Calculated properties

crystal	symmetry	method	remark	Sr3CoC3N3–Sr3CoC3P3 mixing energy (P63/m endmembers as reference) [meV atom⁻¹]
Sr3CoC3P2N	Pm	r²SCAN50	-	4.067
C6Co2NP5Sr6	Pm, monoclinic	DFT (LDA)	doubtful: it includes the strain energy of another functional's geometry	12.74
C3CoN2PSr3	Pm, monoclinic	r²SCAN+rVV10	doubtful: the cell and its end members may not have kept one structure	11.75